[ωB97M-V/SMD//B3LYP-D4] Si-O bond breaking by H2O, with assistance from H3PO4, in the water-solvated Si(OSiH3)3-OSiH3 cluster model of SiO2, explicit solvation by 3 extra waters, 1 molar etchant, direct channel, not via an adduct (remark: this method missed its lab check; the change with temperature is unreliable): free energy of activation ΔG_act (80 °C, max. rise from reactants or any prior minimum) = 112.7 kJ/mol, log10 of the per-bond transition state theory rate in s⁻¹ at 80 °C in 1 M etchant = -3.8, free energy of activation ΔG_act (160 °C, max. rise from reactants or any prior minimum) = 132.2 kJ/mol, log10 of the per-bond transition state theory rate in s⁻¹ at 160 °C in 1 M etchant = -3.0
[HSE06 on r2SCAN geometries] amorphous In-Zn oxide (In:Zn = 1:3), In atom (bonded to 6 O; 3.85 Å from the defect) at interstitial H (charge +1; as a hydroxyl; nearest metals Zn at 2.4 Å, Zn at 2.4 Å, Zn at 2.4 Å, In at 2.5 Å and In at 2.7 Å) (remark: such values missed their lab check, which had only other elements; a learned potential made the glass): nuclear quadrupole interaction constant C_Q(¹¹⁵In) = -149 MHz
[detailed balance with unit sticking on RPBE//rev-vdW-DF2] MoOCl on tetragonal MoSi2(112) with Si termination (remark: the same calculation in rev-vdW-DF2 missed its lab check on binding energies): log10 k_des (s⁻¹) at 200 °C = -29.0, log10 k_des (s⁻¹) at 300 °C = -20.8, log10 k_des (s⁻¹) at 400 °C = -15.0
[PBEsol + Kubo-Greenwood] Al3Ti (space group I4/mmm), antisite disorder, D022 structure, long-range order parameter 0.50, where 1 is ordered and 0 random, atoms at rest, averaged over directions (remark: not checked against measurements; a cell changed shape, which a film might not allow): ρ0 = 145 μΩ cm
[r2SCAN+rVV10] clean AlAs(110), reaction Bi (adatom) + As (top layer) → Bi (top layer) + As (adatom) (an adatom's exchange into the top layer), 1.36 nm² cell (remark: not checked against measurements; a lower path may exist): activation energy = 1.76 eV, ΔE‡_rev = 0.79 eV
[r2SCAN+rVV10] pseudomorphic tantalum on a bare TiC (100) surface, 3-layer film: workfunction = 4.38 eV, minimum interatomic distance between the first monolayer and substrate C = 2.12 Å, atoms-in-molecules (AIM) charge per atom of the first layer = 0.32 e, magnitude of the Hirshfeld spin moment per top-layer atom = 0.00 Bohr magnetons, surface-layer d-band centre with respect to the Fermi level = 0.77 eV
[r2SCAN with HSE06 band edges] α-Al2O3 (space group R-3c), interstitial N, in the growth that favours it most, with chemical potentials relative to the elements of -1.03 eV for N (remark: a lower state may be missing; an unsure finite-size correction; not checked against measurements): defect formation energy at the valence band maximum (q = +3) = 1.31 eV
[LAK on r2SCAN geometries] InGaZnO4 in the amorphous phase, Ga atom (bonded to 4 O; 3.16 Å from the defect) at an O vacancy (charge +2; the missing O was bonded to 1 In, 1 Ga and 1 Zn; nearest metals Ga at 2.3 Å, In at 2.5 Å, Zn at 2.7 Å, Ga at 2.7 Å and Ga at 3.2 Å) (remark: such values missed their lab check; a learned potential made the glass): ⁷¹Ga quadrupolar coupling constant C_Q = -20.2 MHz